Simulation summary

| crystal | symmetry | functional | surface energy [J/m²] |
|---|---|---|---|
| Zr5Pt2In4 (0 1 0) | Pnnm | r²SCAN | 1.5 |